Simulation summary

Compound  System  Method  Remark  Anion-aligned VBM shift from the wurtzite film [eV]  Anion-aligned CBM shift from the wurtzite film [eV]
(Mg, Zr) co-doped layered hexagonal AlN with 8.33% Mg and 8.33% Zr on the cation sites, layers held flat  in-plane lattice fixed to that of wurtzite (0001) at -1% biaxial strain, one Al40Mg4Zr4N48 special quasirandom structure  HSE06 on r2SCAN+rVV10 geometries  not checked against measurements  1.25  0.24
(Zn, Hf) co-doped layered hexagonal GaN with 8.33% Zn and 8.33% Hf on the cation sites, layers held flat  in-plane lattice fixed to that of wurtzite (0001) at +2% biaxial strain, one Ga40Zn4Hf4N48 special quasirandom structure  HSE06 on r2SCAN+rVV10 geometries  not checked against measurements  0.36  0.24
(Ca, Si) co-doped layered hexagonal GaN with 8.33% Ca and 8.33% Si on the cation sites, layers held flat  in-plane lattice fixed to that of wurtzite (0001) at +2% biaxial strain, one Ga40Ca4Si4N48 special quasirandom structure  HSE06 on r2SCAN+rVV10 geometries  not checked against measurements  0.34  0.28